Simulation summary

Zr<sub>2</sub>Pd<sub>9</sub>Ag [P4/mmm]
functional: DFT-r2SCAN
remark: metallic, and in good metals electrons carry most of the heat
B/G: 2.58
longitudinal wave velocity: 4.87 km s⁻¹
transverse acoustic velocity: 2.46 km s⁻¹
mean sound velocity v<sub>m</sub>: 2.76 km s⁻¹
θ<sub>D</sub>: 327 K
minimal lattice thermal conductivity (k<sub>min</sub>): 0.86 W m⁻¹ K⁻¹

CaNi<sub>5</sub>Zn<sub>7</sub> [Imm2]
functional: DFT-r2SCAN
remark: metallic, and in good metals electrons carry most of the heat
B/G: 2.29
longitudinal wave velocity: 5.07 km s⁻¹
transverse acoustic velocity: 2.66 km s⁻¹
mean sound velocity v<sub>m</sub>: 2.98 km s⁻¹
θ<sub>D</sub>: 372 K
minimal lattice thermal conductivity (k<sub>min</sub>): 1.0 W m⁻¹ K⁻¹

MgCoRh<sub>2</sub>C [P4/mmm]
functional: DFT-r2SCAN
remark: metallic, and in good metals electrons carry most of the heat
B/G: 2.02
longitudinal wave velocity: 6.38 km s⁻¹
transverse acoustic velocity: 3.48 km s⁻¹
mean sound velocity v<sub>m</sub>: 3.88 km s⁻¹
θ<sub>D</sub>: 499 K
minimal lattice thermal conductivity (k<sub>min</sub>): 1.4 W m⁻¹ K⁻¹

SrMnCoAs2 [I-4m2]
functional: DFT-r2SCAN
B/G: 2.05
longitudinal wave velocity: 3.98 km s⁻¹
transverse acoustic velocity: 2.17 km s⁻¹
mean sound velocity v<sub>m</sub>: 2.42 km s⁻¹
θ<sub>D</sub>: 263 K
minimal lattice thermal conductivity (k<sub>min</sub>): 0.62 W m⁻¹ K⁻¹

Ta<sub>3</sub>AsP<sub>6</sub>O<sub>24</sub> [R3]
functional: DFT-r2SCAN
B/G: 1.54
longitudinal wave velocity: 5.01 km s⁻¹
transverse acoustic velocity: 2.96 km s⁻¹
mean sound velocity v<sub>m</sub>: 3.27 km s⁻¹
θ<sub>D</sub>: 402 K
minimal lattice thermal conductivity (k<sub>min</sub>): 1.0 W m⁻¹ K⁻¹

KCaBe<sub>2</sub>(BO<sub>3</sub>)<sub>2</sub>F [P-31c]
functional: DFT-r2SCAN
B/G: 1.99
longitudinal wave velocity: 8.15 km s⁻¹
transverse acoustic velocity: 4.48 km s⁻¹
mean sound velocity v<sub>m</sub>: 4.99 km s⁻¹
θ<sub>D</sub>: 673 K
minimal lattice thermal conductivity (k<sub>min</sub>): 2.0 W m⁻¹ K⁻¹

LaRuAl5 [P4/mmm]
functional: DFT-r2SCAN
remark: metallic, and in good metals electrons carry most of the heat
B/G: 1.36
longitudinal wave velocity: 6.25 km s⁻¹
transverse acoustic velocity: 3.81 km s⁻¹
mean sound velocity v<sub>m</sub>: 4.21 km s⁻¹
θ<sub>D</sub>: 465 K
minimal lattice thermal conductivity (k<sub>min</sub>): 1.1 W m⁻¹ K⁻¹

FePt<sub>5</sub>Ag<sub>2</sub> [I4/mmm]
functional: DFT-r2SCAN
remark: metallic, and in good metals electrons carry most of the heat
B/G: 2.93
longitudinal wave velocity: 4.15 km s⁻¹
transverse acoustic velocity: 2.01 km s⁻¹
mean sound velocity v<sub>m</sub>: 2.26 km s⁻¹
θ<sub>D</sub>: 270 K
minimal lattice thermal conductivity (k<sub>min</sub>): 0.73 W m⁻¹ K⁻¹

Ba<sub>3</sub>Bi<sub>2</sub>Se<sub>6</sub> [C2/m]
functional: r2SCAN+rVV10
B/G: 2.45
longitudinal wave velocity: 3.30 km s⁻¹
transverse acoustic velocity: 1.70 km s⁻¹
mean sound velocity v<sub>m</sub>: 1.90 km s⁻¹
θ<sub>D</sub>: 177 K
minimal lattice thermal conductivity (k<sub>min</sub>): 0.36 W m⁻¹ K⁻¹

MgTiV(PO4)3 [Cc]
functional: r2SCAN+U
B/G: 2.30
longitudinal wave velocity: 8.35 km s⁻¹
transverse acoustic velocity: 4.38 km s⁻¹
mean sound velocity v<sub>m</sub>: 4.90 km s⁻¹
θ<sub>D</sub>: 637 K
minimal lattice thermal conductivity (k<sub>min</sub>): 1.8 W m⁻¹ K⁻¹

Y<sub>4</sub>N<sub>2</sub>Te<sub>2</sub>S [C2/m]
functional: DFT-r2SCAN
B/G: 1.87
longitudinal wave velocity: 4.77 km s⁻¹
transverse acoustic velocity: 2.66 km s⁻¹
mean sound velocity v<sub>m</sub>: 2.97 km s⁻¹
θ<sub>D</sub>: 305 K
minimal lattice thermal conductivity (k<sub>min</sub>): 0.67 W m⁻¹ K⁻¹

MgMo<sub>6</sub>S<sub>8</sub> [R-3]
functional: DFT-r2SCAN
remark: metallic, and in good metals electrons carry most of the heat
B/G: 3.66
longitudinal wave velocity: 4.40 km s⁻¹
transverse acoustic velocity: 1.97 km s⁻¹
mean sound velocity v<sub>m</sub>: 2.22 km s⁻¹
θ<sub>D</sub>: 251 K
minimal lattice thermal conductivity (k<sub>min</sub>): 0.67 W m⁻¹ K⁻¹